Simulation summary

Calculations on the S_i defect in tetragonal Cu-Al compound CuAl2 [I4/mcm] with r2SCAN + defect scattering theory (remark: not checked against measurements) yield a Δρ_0,avg/c in the dilute limit of 13.2 μΩ cm per at.%, a residual resistivity increase per at.% of defects along [100], dilute limit of 13.6 μΩ cm per at.% and a specific residual resistivity along the c axis (dilute limit) of 12.4 μΩ cm per at.%.